Calculated properties

When V_Si-N_C in 4H-SiC (4H polytype, charge -2, C1 but nearly Cs symmetry, atom: the defect's N, with 3 Si as neighbours) is calculated with HSE06 at r2SCAN's lattice, the single-atom (Einstein) wavenumber (stiffest axis, with all other atoms held) is 781 cm-1.

When calcium interstitial in hydrogenated SiCN glass, 39 at.% hydrogen (electron chemical potential at midgap) is calculated with PBEsol on r2SCAN geometries (remark: not checked against measurements; the glass is a bond-switching model; no lower charge was tried), the most stable charge state is 0.00 e.

When H_O in a-InGaO (In:Ga = 1:1) is calculated with DD-PBE0 (remark: a learned potential made the glass; not checked against measurements), the standard deviation over sites of the reaction energy per H of filling the vacancy from H2 gas (charge 0 when empty and +1 when filled, Fermi level at the conduction band minimum) is 0.43 eV and the standard deviation over sites of the reaction energy per H of filling the vacancy from H2 gas (charge +2 when empty and +1 when filled, Fermi level at the conduction band minimum) is 0.50 eV.

When the gas-phase dissociative electron attachment e⁻ + Si(CH2Ph)F3 → SiF3⁻ + CH2Ph is calculated with PBE0-D3(BJ)//ωB97X-D3(BJ) (remark: not checked against measurements), the thermochemical threshold energy at 0 K is 1.30 eV.

We ran rev-vdW-DF2//PBE0-D3(BJ) on the gas-phase reaction cyclo[CH(CH2CH3)CH2CH2CH2CH2] → cyclo[CH(CH2)CH2CH2CH2CH2] + CH3 (remark: not checked against measurements) and found that its reaction enthalpy at 298 K is 365.4 kJ/mol.

We ran RPBE//rev-vdW-DF2 on Co/Si-terminated CoSi(100) with adsorbed SiF2 (remark: the same calculation in rev-vdW-DF2 missed its lab check on binding energies) and found that its harmonic free energy of adsorption at 10 Pa (200 °C) is -0.47 eV, its harmonic free energy of adsorption at 10 Pa (300 °C) is -0.23 eV and its harmonic free energy of adsorption at 10 Pa (400 °C) is 0.01 eV.

When gaseous NbBr4 is calculated with PBE0-D3(BJ), the dipole moment is 0.00 D, the HOMO energy is -6.22 eV, the theoretical HOMO-LUMO gap is 2.40 eV, the zero-point energy is 9.0 kJ/mol, the standard entropy at 298 K is 413 J/(mol K) and the harmonic wavenumber of the strongest infrared band is 330 cm-1.

We ran transition-state theory on optB88-vdW//r2SCAN+rVV10 on the reaction tBuCOOH → C5H9O2* + H* (by C-H scission; tBuCOOH = pivalic acid) on clean Ru(0001) (surface cell area 1.01 nm², p = 10 Pa) (remark: r2SCAN+rVV10 missed its lab check on sticking probabilities; assumes that the H is carried off; with estimated vibrations) and found that its log10 of the net rate per site in s⁻¹, ignoring competing reactions (150 °C) is 1.7, its log10 of the net rate per site in s⁻¹, ignoring competing reactions (250 °C) is 1.4, its log10 of the net rate per site in s⁻¹, ignoring competing reactions (350 °C) is 1.1 and its log10 of the net rate per site in s⁻¹, ignoring competing reactions (450 °C) is 1.0.

We ran r²SCAN on Os2LaSi2 (space group I4/mmm) (crystal structure from r2SCAN) and found that its product ρλ of resistivity and mean free path (constant mean free path, along a) is 22.9 ×10⁻¹⁶ Ω m², its product ρλ of resistivity and mean free path (constant mean free path, along c) is 10.0 ×10⁻¹⁶ Ω m² and its product ρλ of resistivity and mean free path (constant mean free path, from the conductivity's mean over directions) is 16.1 ×10⁻¹⁶ Ω m².

We ran HSE06-D3//r2SCAN+rVV10 on 2,2,6,6-tetramethyl-3,5-heptanedione (enol) adsorbed on β-Si3N4(0001) with 6.0 F and 6.0 NH per nm² (associative (non-dissociative) adsorption at 0.67 nm⁻²) (remark: not checked against measurements) and found that its adsorption energy (negative if bound) is -0.75 eV.

When the 90° Lomer dislocation in CdTe (space group F-43m) (Burgers vector b = 1/2⟨110⟩, ξ = ⟨110⟩, glide on (001), lowest-energy core configuration among those tried, dipole supercell, d_core–core = 23 Å) is calculated with r²SCAN (remark: not checked against measurements; the cell has little or no gap, so it may not be converged; microscopy shows another core structure; the crystal between the cell's cores is strongly sheared), the shortest Cd-Te bond (at the Cd core) is 2.72 Å, the longest Cd-Te bond (at the Cd core) is 3.01 Å and the Cd-Cd bond length (at the Cd core) is 2.62 Å.

When the point defect Ba_Pb in ZrPbO3 (space group Pbam) (at the 4h position surrounded by 8 O atoms at 2.73 Å on average, optimal growth conditions for incorporation there, with Ba and Pb chemical potentials of -5.63 and -1.39 eV referenced to the pure elements) is calculated with r2SCAN with HSE06 band edges (remark: not checked against measurements), the formation energy with Fermi level at valence band top (charge 0) is -0.06 eV and the formation energy with Fermi level in mid gap is -0.06 eV.

When the initial uptake of MoCl5 after the inhibitor (dimethylamino)trimethylsilane (100 Pa; a full layer wherever it stays) on bare Mo(110) versus amorphous Si3N4 with 4.3 F and 4.3 NH per nm² (10 Pa precursor partial pressure) is calculated with transition-state theory on rev-vdW-DF2//r2SCAN+rVV10 (no better than guessing on published processes) (remark: this method missed its lab check on sticking probabilities; first steps on ideal surfaces, not a film's selectivity; one patch of a glass that a learned potential made; the limits are for a further step that takes 1 s or no time; the slab has a lower form; this approach missed its lab check on selectivity; uptake on Mo(110) may be too high), the lower limit of log10 of the uptake rate on Mo(110) over that on fluorinated Si3N4 (250 °C) is 1.5, the lower limit of log10 of the uptake rate on Mo(110) over that on fluorinated Si3N4 (400 °C) is 2.2, the lower limit of log10 of the uptake rate on Mo(110) over that on fluorinated Si3N4 (550 °C) is 2.5, the upper limit of log10 of the uptake rate on Mo(110) over that on fluorinated Si3N4 (250 °C) is 4.8, the upper limit of log10 of the uptake rate on Mo(110) over that on fluorinated Si3N4 (400 °C) is 4.7 and the upper limit of log10 of the uptake rate on Mo(110) over that on fluorinated Si3N4 (550 °C) is 4.6.

We ran ωB97M-V//ωB97X-D3(BJ) on gaseous NbO2Br (name: bromodioxoniobium) and found that its Nb 4d share of the extra electron's orbital in the relaxed anion is 56 %, its Nb 5s share of the extra electron's orbital in the relaxed anion is 28 %, its O 2p share of the extra electron's orbital in the relaxed anion is 10 %, its share of the extra electron's orbital in the relaxed anion that lies outside the free atoms' occupied shells is 6 % and its root-mean-square radius of the extra electron's orbital in the relaxed anion is 1.6 Å.

We ran B3LYP-D4/C-PCM with 12 explicit outer waters on [WO2Cl2(OH)(H2O)]⁻(aq) (octahedral coordination, spin singlet) and found that its mean bond length from W to Cl is 2.566 Å, its mean bond length from W to oxo is 1.738 Å, its mean bond length from W to hydroxide is 1.908 Å, its mean bond length from W to water is 2.284 Å, its number of hydrogen bonds donated to the outer waters is 3 and its number of hydrogen bonds accepted from the outer waters is 5.

When Re substituting for Ir at an intrinsic stacking fault (ISF) on (111) in Ir (space group Fm-3m) is calculated with r²SCAN, the Bader charge of Re (on the site nearest the fault plane) is 0.82 e, the distance from Re to its nearest atom (on the site nearest the fault plane) is 2.697 Å, the Bader charge of Re (far from the fault) is 0.83 e, the distance from Re to its nearest atom (far from the fault) is 2.697 Å and the relaxation volume (far from the fault) is 0.3 Å³.

We ran r2SCAN+rVV10 on a single ruthenium atom on the (211) face of molybdenum (remark: the slab's magnetism may be an artefact) and found that its distance to the nearest Mo atom (at the easiest hop's saddle) is 2.44 Å, its height above the clean surface's outermost atom (at the easiest hop's saddle) is 1.19 Å, its Bader charge (at the easiest hop's saddle) is -0.58 e and its magnitude of its Hirshfeld spin moment (at the easiest hop's saddle) is 1.01 μB.

We ran r2SCAN with semicore states on an In atom (bonded to 6 O at 2.12 to 2.58 Å) in amorphous In-Ga-Zn oxide (In:Ga:Zn = 5:1:3) (defect-free, quenched sample 3) (remark: such values missed their lab check, which had only other elements; a learned potential made the glass) and found that its quadrupole coupling C_Q of ¹¹⁵In is 191 MHz.

We ran transition-state theory on rev-vdW-DF2//r2SCAN+rVV10 on the reaction O-H* + Ru(EtCp)2 → O-Ru(EtCp)* + EtCpH (Ru(EtCp)2 = bis(ethylcyclopentadienyl)ruthenium) at a full inhibitor layer of acetic acid (bound by AcOH + OH* → C2H3O2* + H2O; 5.4 per nm²) on amorphous Al2O3 with 7.2 OH per nm² (1.11 nm² cell, gas at 10 Pa) (remark: not checked against measurements; crowded by its periodic images; from a constrained structure, not a true saddle; one patch of a glass that a learned potential made; the reference layer relaxed to a lower form; the slab has a lower form; with estimated vibrations) and found that its log10 of the rate constant of the reaction from the adsorbed state in s⁻¹ (250 °C) is -47.4.

When an O atom (bonded to 3 In and 1 Ga; to 2 In and 1 Ga without the defect; 3.71 Å from the defect) at an O vacancy holding two H (charge 0; as one H on metal and a hydroxyl; the missing O was bonded to 3 In; nearest metals In at 2.0 Å, In at 2.1 Å, In at 2.3 Å, Zn at 3.0 Å and Zn at 3.2 Å) in amorphous InGaZnO4 is calculated with HSE06 on r2SCAN geometries (remark: such values missed their lab check; a learned potential made the glass; it may ionize in a larger cell; includes a lasting rearrangement of the glass), the quadrupole coupling C_Q of ¹⁷O is -3.78 MHz.

When the dissociation of adsorbed CH4 into adsorbed CH3 and H on Co(0001) is calculated with RPBE//rev-vdW-DF2, the activation barrier from the adsorbed reactant is 1.27 eV and the energy of the transition state relative to the gas-phase reactant is 1.33 eV.

We ran ωB97M-V/SMD//B3LYP-D4 on the aqueous oxidation of the Ge-H bond of Ge(SiH3)2(OH)-H (a cluster model of SiGe) by peracetic acid (3 further explicit waters, etchant at 1 mol/L, one-step oxidation) (remark: this method missed its lab check; probably too high, as this functional overestimates saddles with a long O-O bond) and found that its electronic energy of the transition state relative to the separated reactants (Ge-O forms, H-O forms, Ge-H breaks, O-O breaks and 2 H transfers) is 78.7 kJ/mol.

We ran DD-r2SCAN on the point defect Na_Ga in wurtzite GaN (μ_tot(q = 0) = 2 μB, μ_tot(q = -1) = 1 μB) and found that its transition level above valence band (0/-1) is 1.14 eV and its transition level below conduction band (0/-1) is 2.55 eV.

When scandium at the coincidence-lattice interface of aluminum (111) with the titanium-terminated (111) face of TiN (Γ = 1/0.90 atoms/nm², 13:12 interface supercell, twisted by 16.1°, TiN lattice strained -1.7% and -1.7%) is calculated with RPBE (remark: the same calculation in r2SCAN missed its lab check; an idealized interface, with no sites tried inside the TiN; the fracture surfaces are metastable; the conductor would break within itself first), the Rice-Wang change in the work of separation per solute atom (negative if embrittling) (solute on the TiN fracture surface) is 1.29 eV.

When the surface step Al(Me-amd)(CH3)2(ads) → Al(Me-amd)(CH3)(ads) + CH3(ads) on the Al/Co termination of CoAl(110) (Me-amd: N,N'-dimethylacetamidinate) is calculated with harmonic transition-state theory on optB88-vdW//rev-vdW-DF2 (remark: the same calculation in rev-vdW-DF2 missed its lab check on barriers; a bond is so stretched that an adsorbate may be little more than its pieces), the log10 of the forward rate constant in s⁻¹ (200 °C) is 10.9, the log10 of the forward rate constant in s⁻¹ (300 °C) is 11.4 and the log10 of the forward rate constant in s⁻¹ (400 °C) is 11.7.

We ran LDA + Landauer transport on Co at the Σ7(321)[-111] symmetric tilt GB in fcc Rh (on Rh sites, solute coverage 1.23 atoms/nm²) (remark: the same calculation in r2SCAN missed its lab check on pure metals' clean boundaries; what a magnetic solute adds depends strongly on the functional; may not be converged) and found that its specific resistance of one spin channel alone (spin up) is 0.981 fΩ m² and its specific resistance of one spin channel alone (spin down) is 1.03 fΩ m².

We ran r2SCAN ΔSCF on r2SCAN+rVV10 geometries on a C atom (in C5H7O2; bonded to O and 2 C, and to N of the surface) of reacted acetylacetone (enol) (split into C5H7O2 (on Al and N) and H (on N)) on bare AlN (10-10) substrate (adsorbed at a surface density of 1.08 × 10¹⁴ per cm²) (remark: not checked against measurements; other products may be lower) and found that its core-level C 1s binding-energy shift (relative to C bonded to O and 2 C in gaseous Hacac, 1.25, 1.43 and 1.50 Å from its heavy neighbours) is -1.31 eV, its initial-state part of the C 1s shift (relative to C bonded to O and 2 C in gaseous Hacac, 1.25, 1.43 and 1.50 Å from its heavy neighbours) is 0.15 eV and its final-state (screening) part of the C 1s shift (relative to C bonded to O and 2 C in gaseous Hacac, 1.25, 1.43 and 1.50 Å from its heavy neighbours) is -1.46 eV.

We ran ωB97M-V//ωB97X-D3(BJ) on the electron-induced cleavage of a free Co(SiH3)(CO)4 molecule into neutral Co(CO)4, the SiH3⁺ fragment ion and 2 outgoing electrons (remark: not checked against measurements; the double hybrid and the other functionals disagree) and found that its thermochemical threshold energy at 0 K is 10.28 eV.

When a self-supporting (011)-cut sheet of orthorhombic HfO2 (polar space group Pmn2_1, No. 31) made up of 5 layers of cations (indexed on a 3.4 × 5.1 × 3.8 Å cell, with 2 H2O taken up on each face per 43 Å² cell, faces named by its polarization as cut) is calculated with r2SCAN+rVV10 (remark: not checked against measurements; the film left that phase as it relaxed, and what it became depends on the search), the mean cation Bader charge in cation layer 1 (counted from the polarization's positive face) is 2.66 e, the mean cation Bader charge in cation layer 2 (counted from the polarization's positive face) is 2.66 e, the mean cation Bader charge in cation layer 3 (counted from the polarization's positive face) is 2.66 e, the mean cation Bader charge in cation layer 4 (counted from the polarization's positive face) is 2.66 e and the mean cation Bader charge in cation layer 5 (counted from the polarization's positive face) is 2.65 e.

When gaseous OsBr3 (name: osmium tribromide) is calculated with ωB97X-D3(BJ), the Hirshfeld charge on the Os atom is 0.23 e, the least positive Hirshfeld charge on one Br atom is -0.10 e, the most positive Hirshfeld charge on one Br atom is -0.02 e, the Hirshfeld spin population on the Os atom is 2.28, the lowest Hirshfeld spin population on one Br atom is 0.24 and the highest Hirshfeld spin population on one Br atom is 0.25.

When the gas-phase ion-pair formation e⁻ + GaHMe2 → GaMe2⁺ + H⁻ + e⁻ is calculated with r2SCAN-D4//ωB97X-D3(BJ) (remark: not checked against measurements), the thermochemical threshold energy at 0 K is 8.64 eV.

When (Li, Hf)-codoped w-AlN with Li on 4.17% and Hf on 8.33% of cation sites (fully relaxed, single Al42Hf4Li2N48 SQS) is calculated with r²SCAN, the static permittivity perpendicular to c (at fixed strain) is 8.35 and the static permittivity along c (at fixed strain) is 10.45.